DFT-r2SCAN run on Cu on Ga's site with added H near the interface of amorphous SiO2 on amorphous InGaZnO4, 2.8 Å into the amorphous InGaZnO4 from interface 1 (remark: one site in one model; not checked against measurements) finished: binding energy (positive if bound) relative to interstitial H 6.0 Å into the amorphous InGaZnO4 (Fermi level at the VBM of amorphous InGaZnO4) = 0.00 eV